An O atom (bonded to 1 In and 2 Ga; 3.10 Å from the defect) at an O vacancy holding one H (charge +1; as H on metal; the missing O was bonded to 2 In and 1 Zn; nearest metals Zn at 1.8 Å, In at 2.1 Å, In at 2.1 Å, Ga at 3.3 Å and Zn at 3.5 Å) in InGaZnO4 (amorphous, quench rate = 3 K/ps) was studied in r²SCAN (remark: not checked against measurements; a learned potential made the glass; without the cell's charged background, about 0.2 eV higher per unit of positive charge; with the core hole its sign may differ), where its O 1s BE shift (initial state only) vs. mean O BE of the defect-free film equals -0.10 eV and its O 1s binding energy shift in the initial-state approximation, relative to the same atom without the defect equals 0.13 eV.